First-principles data

Formula; Symmetry; System; Method; Remark; Result
BaMg2Bi2; P-3m1; Te substituting for Bi, 1 in 12; r2SCAN+rVV10; doubtful: it includes the strain energy of another functional's geometry; substitution energy -0.42 eV
bcc iron; -; (1 1 0) face, d_slab = 5.9 Å; DFT-PBEsol; -; "mean distance to the nearest neighbour 2.412 Å; distance between the film's outermost nuclei 3.983 Å; shortest distance between two atoms 2.412 Å"
Mo2SSe3; P3m1; neutral Se vacancy (site 1 of 3), 24-atom cell; HSE03; -; "calculated widest gap near the Fermi level 0.328 eV; calculated gap between filled and empty levels 0.328 eV"
Ga2AlAs3; Cm; Zn substituting for Ga, 1 in 10; DFT-PBE; -; "lattice constant a 7.019 Å; lattice constant b 12.22 Å; lattice constant c 4.061 Å; mean distance from the doped site to its 4 nearest neighbours 2.469 Å; change in volume per atom -0.283 %"
WMoO6; P4cc; Nb substituting for W, 1 in 4; DFT-PBE; -; calculated gap between filled and empty levels 0.000 eV
MnNi2; #139; (1 1 0) face, d_slab = 5.6 Å; DFT-PBE; -; surface energy 1.88 J/m2
ordered SnSe0.5Te0.5; #166; indium on the tin site (InSn), 1 in every 14 substituted; DFT-r2SCAN; doubtful: it includes the strain energy of another functional's geometry; substitution energy -0.08 eV
RuPd2NiGe2; #129; (1 0 0) face, d_slab = 7.3 Å; DFT (LDA); doubtful: it includes the strain energy of another functional's geometry; surface energy 1.72 J/m2